First-principles data

According to r²SCAN+SOC, vanadium on the Si site in Nb₅Si₃ (space group P6₃/mcm) (site fraction 1/12) has a density of states within about 0.4 eV of the Fermi energy of 0.636 states/eV per atom. At the r2SCAN meta-GGA level, Zr on the vanadium site (Zr_V) in rhombohedral V₂O₃ (site fraction 1/16) shows a density of states within about 0.4 eV of the Fermi energy of 0.436 states/eV per atom, a spin polarisation near the Fermi level of 99.36 %, a net spin magnetisation per cell of 31 Bohr magnetons and a largest atomic spin magnetic moment of 1.723 Bohr magnetons.